Simulation summary

HISS gives BaCuAlSi₂ (space group I-4m2) a V/N of 20 Å³ per atom.